Crystal  Case  Functional  Remark  C_Q(⁶⁷Zn) [MHz]
reduced-density amorphous InGaZnO4 (ρ = 5.53 g cm⁻³)  Zn atom (bonded to 3 O and 1 H; to 4 O without the defect; 1.77 Å from the defect) at an O vacancy holding two H (charge +2; as one H on metal and a hydroxyl; the missing O was bonded to 2 In, 1 Ga and 1 Zn; nearest metals Ga at 1.7 Å, Zn at 2.0 Å, In at 2.6 Å, In at 2.9 Å and Ga at 3.1 Å)  HSE06 on r2SCAN geometries  such values missed their lab check; a learned potential made the glass  -25.5